Calculated properties

| formula | system | functional | remark | result |
|---|---|---|---|---|
| Si-N bond breaking by H2O (aqueous, Si3N4 cluster model Si(NH2)F2-NHSiH3) | +3 explicit H2O, pure H2O, associative | PBE0-D3(BJ)/SMD//B3LYP-D4 | this method missed its lab check | free energy of the pre-reaction complex with respect to the isolated reactants at 25 °C 17.5 kJ/mol; G(TS1) − G(separated reactants) for Si–O formation at 25 °C 36.1 kJ/mol; ΔG of the first intermediate (adduct) vs. separated reactants at 25 °C 21.8 kJ/mol; Gibbs energy ΔG of transition state 2 (transfer of hydrogen) relative to the infinitely separated reactants at 25 °C 34.2 kJ/mol; Gibbs energy ΔG of the 2nd intermediate (addition complex) relative to the infinitely separated reactants at 25 °C 30.3 kJ/mol; Gibbs free energy of the third intermediate (adduct) relative to the separated reactants at 25 °C -33.3 kJ/mol |
| the reaction CH2CCHCC* → CHCCHCC* + H* on Al/Ni-terminated NiAl(110) | - | optB88-vdW//rev-vdW-DF2 | not checked against measurements | ΔE of reaction with adsorbates at infinite separation 0.75 eV |
| clean InP(001)-2×4 with mixed dimers | neutral Ga atom on In's site, 2.77 nm² cell | rev-vdW-DF2//r2SCAN+rVV10 | r2SCAN+rVV10 missed its lab check | E(top layer) − E(layer 6) 0.33 eV; segregation energy from the sixth atomic layer to the second atomic layer (a fourfold site next to one cation) (negative if favourable) 0.14 eV; segregation energy from the sixth atomic layer to the second atomic layer (a fourfold site next to two cations) (negative if favourable) 0.24 eV; segregation energy from the sixth atomic layer to the second atomic layer (a threefold site next to one cation) (negative if favourable) 0.18 eV; segregation energy from the sixth to the fourth atomic layer, negative if favourable -0.05 eV |
| cyclo-C(CHCH)CHCHCHCHCH adsorbed on Ru(0001) | - | rev-vdW-DF2 | this method missed its lab check | E_f (vs. CH4(g), H2(g)) 5.54 eV |
| splitting of a free CHF2CN molecule into neutral CF2CN and H fragments | parent molecule: difluoroacetonitrile | r2SCAN-D4//ωB97X-D3(BJ) | not checked against measurements | bond dissociation energy D_0 3.75 eV |
| O atom elimination from V(O)H upon gas-phase electron capture to leave the VH⁻ anion | - | B2GP-PLYP-D3(BJ)//ωB97X-D3(BJ) | not checked against measurements | thermochemical threshold at 0 K 6.02 eV |
| [TaO(C3H2O4)(OH)2(H2O)]⁻(aq) | distorted octahedral, singlet, ligand bound by 2 carboxyl O; ligand, in any protonation state: malonate | B3LYP-D4/C-PCM with no outer waters | - | O-H bond distance (most positive H) 0.971 angstrom; zero point energy E_ZP 279.6 kJ/mol; coordination number of the Ta center 6 |
| non-polar orthorhombic (Pbcn) Hf0.5Zr0.5O2 with Be on 3.12% of the cation sites and compensating vacancies on 1.56% of the O sites | stress-free, one quasi-random Zr16Hf15BeO63 cell | r2SCAN+rVV10 | not checked against measurements | shortest cell edge in the pseudocubic setting 4.988 angstrom; intermediate pseudocubic lattice parameter 5.180 angstrom; maximum pseudocubic lattice parameter 5.624 angstrom |
| Ti2InC MAX phase | J ∥ [-12-10] on (10-10), single crystal, Fuchs-Sondheimer-type diffuse surfaces with p = 0 | r2SCAN + a Boltzmann size-effect model | not checked against measurements; its bulk resistivity comes from a calculation that missed its lab check | resistivity of a 5 nm wide square wire at 295 K 33.9 uOhm cm; resistivity of a 10 nm wide square wire at 295 K 21.1 uOhm cm; resistivity of a 20 nm wide square wire at 295 K 14.5 uOhm cm |
| Hf(NMe2)4 adsorbed on fluorinated β-Ga2O3(010), with 2.9 terminal F and 8.7 bridging F per nm² | molecular adsorption, coverage 0.73 nm⁻² | r2SCAN+rVV10 | the surface is metastable, as it has a lower form; a bond of the surface opens | net Bader charge of the adsorbate 0.50 e; shift in the local vacuum level above the surface upon adsorption -1.74 eV |
| Cu_i in amorphous ZnSnO3 | total charge +2, E_F halfway between the band edges, sample mean over cells with the metal at each cell's lowest-energy site | r²SCAN | not checked against measurements; a learned potential made the glass | incorporation energy with respect to bulk Cu -0.54 eV; E_sol vs. isolated Cu atom -4.44 eV |
| gaseous IrO3⁻ | triplet, anion of: iridium trioxide | ωB97X-D3(BJ) | - | zero-point energy correction 0.223 eV |
| α-cristobalite SiO2(101) with 2.4 OSiMe3 and 2.4 OH per nm² | Ga atom (bonded to 3 C, and to O of the surface) of intact adsorbed GaMe3, coverage 0.61 per nm² | HSE06 ΔSCF on r2SCAN+rVV10 geometries | not checked against measurements; one of several forms of this termination | chemical shift of the Ga 2p3/2 binding energy referenced to Ga bonded to 3 C in trimethylgallium (TMG) vapor -1.88 eV |
| amorphous InGaO_x (In/Ga = 1/1) | Ga atom (bonded to 5 O; 3.84 Å from the defect) at an O vacancy (charge +2; the missing O was bonded to 3 In and 1 Ga; nearest metals In at 2.2 Å, Ga at 2.3 Å, In at 2.5 Å, In at 2.6 Å and Ga at 3.8 Å) | HSE06 on r2SCAN geometries | such values missed their lab check; a learned potential made the glass | ⁷¹Ga quadrupole coupling C_Q (eQV_zz/h) 23.2 MHz |
| F_O defect in melt-quenched amorphous InGaZnO4 (quench rate: 3 K/ps) | Ga–O bond distances of 1.89, 1.89 and 1.92 Å at this oxygen site before the defect is introduced | DD-PBE0 | a learned potential made the glass; not checked against measurements; one site in one model; includes a lasting rearrangement of the glass | ΔE_rxn of O vacancy filling (½F2 reference, charge 0 → +1, E_F = E_C, negative when favored) -4.33 eV; ΔE_rxn of O vacancy filling (½F2 reference, charge +2 → +1, E_F = E_C, negative when favored) -3.53 eV |
| the gas-phase reaction Mo2O2Cl6 → 2 MoOCl3 | - | r2SCAN+rVV10//PBE0-D3(BJ) | not checked against measurements; a ground state's spin is unsure | enthalpy of dissociation at 298 K 106.9 kJ/mol |